Task: estimate the DFT (r2SCAN) result for CuPt$_{7}$ [Fm$\bar{3}$m].
Answer: K$_{0}$ 261 GPa

Task: estimate the r2SCAN+rVV10 result for C$_{18}$H$_{10}$FeN$_{6}$Pd [Pnnm].
Answer: mass density 1.85 g/cm3

Q: What does DFT (r2SCAN) give for HfZrTiNi2Pd2As4 [Pm]?
A: The average volume per atom is 17 Å3/atom.

Task: estimate the hybrid DFT (HSE06) result for VCu$_{3}$Te$_{2}$S$_{2}$ [Cmm2].
Answer: computed E$_{g}$^dir 1.59 eV, computed band-gap energy (incl. SOC) 1.20 eV and computed spin-orbit-corrected direct band-gap energy 1.59 eV

Q: What does DFT (r2SCAN) give for GaZnYCa [F$\bar{4}$3m]?
A: The formation enthalpy is -0.5 eV/atom.

Q: What does r2SCAN+U give for PtNiCuO$_{4}$ [Imma]?
A: The energy above the hull (EAH) is 24 meV atom⁻¹, the mass density is 8.24 g/cm3 and the spin-orbit-corrected formation energy per atom is -0.885 eV/atom.

Q: What does DFT (r2SCAN) give for V$_{2}$Mg$_{2}$CuO$_{8}$ [P2$_{1}$/c]?
A: The average volume per atom is 11 Å3/atom.

Task: estimate the DFT (r2SCAN) result for Cr$_{3}$Na$_{3}$SiSe$_{8}$ [R$\bar{3}$m].
Answer: spacing between the uppermost valence band and the next one of like spin 0.00 eV

Task: estimate the DFT (r2SCAN) result for NASICON-type Li$_{3}$In$_{2}$P$_{3}$O$_{12}$ [R$\bar{3}$].
Answer: average volume per atom 12 Å3/atom

Q: What does DFT (r2SCAN) give for Al$_{4}$ZnNi$_{2}$La [Immm]?
A: The K$_{0}$ is 97 GPa.

Task: estimate the DFT (r2SCAN) result for LaRh$_{2}$GeBi [P4/nmm].
Answer: nearest-neighbour bond length d(Rh–Ge) 2.49 Å, nearest-neighbour bond length d(Rh–Bi) 2.68 Å and nearest-neighbour bond length d(La–Ge) 3.25 Å

Task: estimate the DFT (r2SCAN) result for Sc$_{5}$AsS$_{5}$ [C2/m].
Answer: bare conduction-electron plasma energy E$_{p}$ 3.69 eV, minimum principal-axis bare plasma energy ħω_p,min 3.18 eV, lowest-energy plasmon 1.48 eV, transparency bandwidth above the plasmon resonance 0.00 eV, α$_{s}$ (opaque sample) 64 % and daylight transmittance of a 10 nm film 75 %

Q: What does DFT (r2SCAN) give for SnGaPd$_{4}$Mg$_{2}$ [R$\bar{3}$m]?
A: The optical reflectivity R at 450 nm is 20 %, the optical reflectivity R at 550 nm is 53 %, the optical reflectivity R at 633 nm is 77 % and the optical reflectivity R at 650 nm is 81 %.

Q: What does r2SCAN+rVV10 give for PdSbTe [P2$_{1}$/c]?
A: The imaginary part of the interband dielectric function at 0.5 eV is 58, the imaginary part of the interband dielectric function at 0.75 eV is 31, the imaginary part of the interband dielectric function at 1 eV is 23, the imaginary part of the interband dielectric function at 1.25 eV is 22, the imaginary part of the interband dielectric function at 1.5 eV is 22 and the imaginary part of the interband dielectric function at 2 eV is 23.

Task: estimate the r2SCAN+rVV10 result for U$_{3}$CdRb$_{2}$S$_{8}$ [R3m].
Answer: ab-plane effective electron mass 1.8 m_e

As measured, In2Te3 (F-43m) has a density of 5.8 g/cm³.
Q: What does r2SCAN+rVV10 give for In$_{2}$Te$_{3}$ [Cm] (remark: elastically unstable)?
A: The mass density is 6.14 g/cm3.